DFT results

compound  symmetry  functional  remark  energy of mixing from RbCrS2 and RbCrTe2 in the R3m structure [meV/atom]
CrRbSTe  Cm, No. 8  WC  doubtful: it includes the strain energy of another functional's geometry  60.64